First-principles data

In<sub>4</sub>N<sub>3</sub>Sb [#6]; DFT (LDA); formation energy: 0.08 eV per atom
AgZn<sub>2</sub>Al intermetallic [#59]; PET-OMAD-S (machine-learned potential); formation energy: -0.03 eV per atom
magnesium zinc selenide MgZn<sub>4</sub>Se<sub>5</sub> [#166]; mBEEF (remark: doubtful: it includes the strain energy of another functional's geometry); formation energy: -0.54 eV per atom
Hg<sub>2</sub>Zn<sub>3</sub>PbS<sub>5</sub>Se [#8]; hybrid DFT (HSE06); formation energy: -0.60 eV per atom